Cs₂PbSnI₆ in Pmc2₁, +0.75% biaxial strain in the (001) plane / DFT (LDA) / unit-cell parameter a: 4.688 Å / b: 17.36 Å / cell parameter along the c axis: 10.07 Å / density: 5.480 g/cm³ / avg. NN distance rNN: 3.234 Å / min. Pb–1NN distance: 3.054 Å
ordered In₀.₅Al₀.₅N in P3m1, +1% biaxial strain in the (0001) plane / DFT (PBEsol) / unit-cell parameter a: 3.340 Å / cell parameter along the c axis: 5.417 Å / density: 5.387 g/cm³ / avg. NN distance rNN: 1.960 Å / min. N–1NN distance: 1.869 Å / maximum distance from N to its first-shell neighbors: 2.181 Å
ordered W₀.₅Mo₀.₅O₃ in Pmm2 / DFT (PBEsol) / unit-cell parameter a: 3.770 Å / b: 7.498 Å / cell parameter along the c axis: 3.945 Å / density: 5.597 g/cm³ / avg. NN distance rNN: 1.820 Å / min. W–1NN distance: 1.771 Å
Sb₂Se₂Te in R-3m / rev-vdW-DF2 / unit-cell parameter a: 4.150 Å / cell parameter along the c axis: 29.00 Å / density: 6.094 g/cm³ / avg. NN distance rNN: 2.903 Å [experimental value: a = 4.115 Å (tetradymite type)]